r²SCAN+rVV10 predicts that RbPb₂IO₆ (space group No. 146) has a computed band-gap energy of 2.16 eV. HSE06 predicts that BaMnZnP₂ (space group No. 119) has a computed band-gap energy of 0.79 eV. HSE06 predicts that Tl4CaF6 (space group R-3) has a computed band-gap energy of 4.22 eV. DD-r²SCANH with spin-orbit coupling gives Ba₂(OH)₃I (space group No. 189) a computed band-gap energy of 5.01 eV. PBE0 gives NaNbSi₂O₇·3H₂O (space group No. 1) a computed band-gap energy of 6.26 eV. an optimally tuned hybrid with spin-orbit coupling predicts that K₂CuP (space group No. 63) has a computed band-gap energy of 2.25 eV. HSE06 gives RbGaTe₂ (space group No. 140) a computed band-gap energy of 1.54 eV. HSE06 predicts that K₂NbP₂ (space group No. 72) has a computed band-gap energy of 0.82 eV. r2SCAN gives Na₂SbAsTe₄ (space group No. 1) a computed band-gap energy of 0.77 eV. HSE06 gives orthorhombic cesium lead chloride (space group No. 62) a computed band-gap energy of 3.18 eV. HSE06 predicts that Li3CuZn2Te3Se (space group Cmc21) has a computed band-gap energy of 1.78 eV. HSE06 gives PbHf₂O₅ (space group No. 38) a computed band-gap energy of 3.68 eV. r2SCAN gives URuB₄ (space group No. 65) a computed band-gap energy of 0.00 eV. HSE06 gives Na₃HoCl₆ (space group No. 146) (remark: 4f levels left out) a computed band-gap energy of 6.94 eV. HSE06 gives LiBiTi₂O₆ (space group No. 146) a computed band-gap energy of 4.15 eV. r²SCAN+rVV10 predicts that Ba4CdZnAs4 (space group I222) has a computed band-gap energy of 0.92 eV. r2SCAN predicts that Mg₂InB₃ (space group No. 164) has a computed band-gap energy of 0.00 eV. r2SCAN gives Cu₂CdTiTe₄ (space group No. 111) a computed band-gap energy of 1.33 eV. HSE06 predicts that lead bromochloride (space group No. 129) has a computed band-gap energy of 3.69 eV. PBE predicts that MnRhIrSi (space group No. 166) has a computed band-gap energy of 0.00 eV. PBEsol gives Ta2MoRe (space group Fm-3m) a computed band-gap energy of 0.00 eV. HSE06 gives orthorhombic dicalcium silicide (space group No. 62) a computed band-gap energy of 0.72 eV. Experiment gives Ca2Si (Pnma) a band gap of 0.9 eV (298 K). HSE06 gives LuSbO₄ (space group No. 15) a computed band-gap energy of 3.95 eV. r2SCAN predicts that Cs₂TlBiH₂ (space group No. 44) has a computed band-gap energy of 0.79 eV.